Formula & Symmetry & Case & Functional & Result \\
\hline
Ga$_{7}$P$_{3}$As$_{3}$Sb & R3m & - & GW (G0W0 from r2SCAN) & calculated lowest direct bandgap 0.871 eV \\
Ca$_{3}$Hf$_{2}$ZrSb$_{6}$ & Cm & - & DFT-PBEsol & bulk elastic modulus 59 GPa \\
Li$_{4}$CuNF$_{2}$ & Immm & - & DFT-PBEsol & m$_{e}$* 0.60 m0 \\
BaMg$_{2}$As$_{2}$O$_{8}$ & R-3 & at 3 gigapascals & HSE06+BSE & electron–hole binding energy of the lowest direct excitonic state 0.825 eV; optical gap (lowest bright exciton) 4.920 eV; index of refraction at 589 nm (excitons included) 1.839 \\